* the aqueous equilibrium [V(OH)2(H2O)4]⁺ ⇌ [V(OH)3(H2O)3] + H⁺: PBE0-D3(BJ)/SMD//B3LYP-D4 with no outer waters and a literature proton hydration energy (remark: the same calculation in ωB97M-V/SMD missed its lab check; the method's mean absolute error on like measurements is 4.1 log units) pK_a at 25 °C 9.4
* aqueous-phase reaction CuF2(H2O)4 → CuF2(OH)(H2O)⁻ + 2 H2O + H⁺: ωB97M-V/C-PCM//B3LYP-D4 with no outer waters and a literature proton hydration energy (remark: the same calculation in ωB97M-V/SMD missed its lab check) pK_a at 25 °C 10.2
* aqueous dissociation ([Zn(C2H7NO)(H2O)4]^2+ = [Zn(C2H7NO)(OH)(H2O)]^+ + 2 H2O + H^+), ligand, in any protonation state: ethanolamine: ωB97M-V/SMD//B3LYP-D4 with no outer waters and a literature proton hydration energy (remark: this method missed its lab check; the method's mean absolute error on like measurements is 4.1 log units) pK_a at 25 °C 7.4, standard reaction free energy ΔG° at 25 °C 42.1 kJ/mol
* aqueous equilibrium C4H16N3³⁺ ⇌ C4H15N3²⁺ + H⁺, ligand, in any protonation state: diethylenetriamine: r²SCAN-D4/SMD//B3LYP-D4 with no outer waters and a literature proton hydration energy (remark: the same calculation in ωB97M-V/SMD missed its lab check; the method's mean absolute error on like measurements is 3.4 log units) pK_a at 25 °C 1.9
* formation of the [Pd(OH)5(H2O)]⁻ anion by H⁺ release from aqueous [Pd(OH)4(H2O)2]: ωB97M-V/SMD//B3LYP-D4 with 12 explicit outer waters (remark: this method missed its lab check; the method's mean absolute error on like measurements is 1.6 log units) pK_a at 25 °C 5.1, standard reaction free energy ΔG° at 25 °C 29.0 kJ/mol
* aqueous equilibrium C6H21N4³⁺ ⇌ C6H20N4²⁺ + H⁺, ligand, in any protonation state: triethylenetetramine: r²SCAN-D4/SMD//B3LYP-D4 with no outer waters and a literature proton hydration energy (remark: the same calculation in ωB97M-V/SMD missed its lab check; the method's mean absolute error on like measurements is 3.4 log units) pK_a at 25 °C 4.7
* acid dissociation C6H14NO4⁺ ⇌ C6H13NO4 + H⁺ in water, ligand, in any protonation state: bicinate: ωB97M-V/SMD//B3LYP-D4 with 12 explicit outer waters plus a DLPNO-CCSD(T) correction found without them (remark: the method's mean absolute error on like measurements is 1.0 log units) pK_a at 25 °C -0.1
* formation of the [NbOF4(H2O)]⁻ anion by H⁺ release from aqueous [NbF4(OH)(H2O)]: PBE0-D3(BJ)/SMD//B3LYP-D4 with no outer waters and a literature proton hydration energy (remark: the same calculation in ωB97M-V/SMD missed its lab check; the method's mean absolute error on like measurements is 4.1 log units) pK_a at 25 °C -4.9
* dissociation of [Cu(C2H4NO2)(H2O)4]⁺ into [Cu(C2H4NO2)(OH)(H2O)2], H2O and H⁺ in water, ligand, in any protonation state: glycinate: r²SCAN-D4/SMD//B3LYP-D4 with no outer waters and a literature proton hydration energy (remark: the same calculation in ωB97M-V/SMD missed its lab check; the method's mean absolute error on like measurements is 4.0 log units) pK_a at 25 °C 6.5
* formation of the [NiCl2(OH)(H2O)3]⁻ anion by H⁺ release from aqueous [NiCl2(H2O)4]: r²SCAN-D4/SMD//B3LYP-D4 with no outer waters and a literature proton hydration energy (remark: the same calculation in ωB97M-V/SMD missed its lab check; the method's mean absolute error on like measurements is 4.0 log units) pK_a at 25 °C 14.4
* [V(H2O)6]3+ = [V(OH)(H2O)5]2+ + H+ (aqueous): ωB97M-V/C-PCM//B3LYP-D4 with no outer waters and a literature proton hydration energy (remark: the same calculation in ωB97M-V/SMD missed its lab check) pK_a at 25 °C -14.8
* dissociation CH2O2 ⇌ CHO2⁻ + H⁺ in water, ligand, in any protonation state: formate: LC-ωPBE-D3(BJ)/SMD//B3LYP-D4 with no outer waters and a literature proton hydration energy (remark: the same calculation in ωB97M-V/SMD missed its lab check; the method's mean absolute error on like measurements is 3.8 log units) pK_a at 25 °C 6.8
* [Ta(OH)4(H2O)2]⁺(aq) = [TaO(OH)3(H2O)2](aq) + H⁺(aq): ωB97M-V/SMD//B3LYP-D4 with 12 explicit outer waters (remark: this method missed its lab check; the method's mean absolute error on like measurements is 1.6 log units) pK_a at 25 °C 3.4, standard reaction free energy ΔG° at 25 °C 19.6 kJ/mol
* proton dissociation step [Fe(OH)(H2O)5]^2+ <=> [Fe(OH)2(H2O)4]^+ + H^+ in water: r²SCAN-D4/SMD//B3LYP-D4 with no outer waters and a literature proton hydration energy (remark: the same calculation in ωB97M-V/SMD missed its lab check; the method's mean absolute error on like measurements is 4.0 log units) pK_a at 25 °C 0.2
* the aqueous equilibrium [TiO(H2O)5]²⁺ ⇌ [Ti(OH)3(H2O)3]⁺ + H⁺: ωB97M-V/SMD//B3LYP-D4 with 12 explicit outer waters plus a DLPNO-CCSD(T) correction found without them (remark: the same calculation in ωB97M-V/SMD missed its lab check; the method's mean absolute error on like measurements is 1.9 log units) pK_a at 25 °C 8.9
* dissociation C7H6O2 ⇌ C7H5O2⁻ + H⁺ in water, ligand, in any protonation state: benzoate: ωB97M-V/SMD//B3LYP-D4 with 12 explicit outer waters plus a DLPNO-CCSD(T) correction found without them (remark: the method's mean absolute error on like measurements is 1.0 log units) pK_a at 25 °C 4.3
* [NbO(H2PO4)(OH)2(H2O)2] = [NbO(HPO4)(OH)2(H2O)]⁻ + H2O + H⁺ in water, ligand, in any protonation state: phosphate: ωB97M-V/SMD//B3LYP-D4 with no outer waters and a literature proton hydration energy (remark: this method missed its lab check; the method's mean absolute error on like measurements is 4.1 log units) pK_a at 25 °C -1.4, standard reaction free energy ΔG° at 25 °C -8.2 kJ/mol
* the aqueous equilibrium [YCl(H2O)7]²⁺ ⇌ [YCl(OH)(H2O)6]⁺ + H⁺: PBE0-D3(BJ)/SMD//B3LYP-D4 with 12 explicit outer waters (remark: the same calculation in ωB97M-V/SMD missed its lab check; the method's mean absolute error on like measurements is 2.2 log units; a species may have a lower form) pK_a at 25 °C 6.5
* proton dissociation step [Ru(NH3)(H2O)5]^2+ <=> [Ru(NH3)(OH)(H2O)4]^+ + H^+ in water: PBE0-D3(BJ)/SMD//B3LYP-D4 with no outer waters and a literature proton hydration energy (remark: the same calculation in ωB97M-V/SMD missed its lab check; the method's mean absolute error on like measurements is 4.1 log units) pK_a at 25 °C 12.2
* aqueous deprotonation step [MoO3(C2H3O2)(H2O)]⁻ → [MoO3(C2H3O2)(OH)]²⁻ + H⁺, ligand, in any protonation state: acetate: ωB97M-V/SMD//B3LYP-D4 with 12 explicit outer waters (remark: this method missed its lab check; the method's mean absolute error on like measurements is 1.6 log units; a species often fell apart among outer waters) pK_a at 25 °C 6.1, standard reaction free energy ΔG° at 25 °C 34.8 kJ/mol
* formation of the [FeF3(OH)(H2O)2]⁻ anion by H⁺ release from aqueous [FeF3(H2O)3]: PBE0-D3(BJ)/SMD//B3LYP-D4 with no outer waters and a literature proton hydration energy (remark: the same calculation in ωB97M-V/SMD missed its lab check; the method's mean absolute error on like measurements is 4.1 log units) pK_a at 25 °C 7.9
* aqueous deprotonation step [WOF4(OH)]⁻ → [WO2F4]²⁻ + H⁺: LC-ωPBE-D3(BJ)/SMD//B3LYP-D4 with no outer waters and a literature proton hydration energy (remark: the same calculation in ωB97M-V/SMD missed its lab check; the method's mean absolute error on like measurements is 4.1 log units) pK_a at 25 °C 4.1
* formation of the [TeO(OH)5]⁻ anion by H⁺ release from aqueous [Te(OH)6]: ωB97M-V/SMD//B3LYP-D4 with 12 explicit outer waters plus a DLPNO-CCSD(T) correction found without them (remark: the same calculation in ωB97M-V/SMD missed its lab check; the method's mean absolute error on like measurements is 1.9 log units) pK_a at 25 °C 6.1
* dissociation of [Fe(C2H6O7P2)(H2O)5]⁺ into [Fe(C2H6O7P2)(OH)(H2O)3], H2O and H⁺ in water, ligand, in any protonation state: 1-hydroxyethane-1,1-diphosphonate: r²SCAN-D4/SMD//B3LYP-D4 with 12 explicit outer waters (remark: the same calculation in ωB97M-V/SMD missed its lab check; the method's mean absolute error on like measurements is 2.6 log units) pK_a at 25 °C 0.6